At the DFT (r2SCAN) level, an ordered alloy with Ge on 1 of 8 Si sites in Si (Fd-3m) (neutral Si7Ge cell of symmetry P-43m, in shear on (111) along [11-2], other stresses relaxed) shows an E_strain at shear strain γ = 42% of 373.1 meV/atom and an E_strain at shear strain γ = 45.5% of 413.2 meV/atom.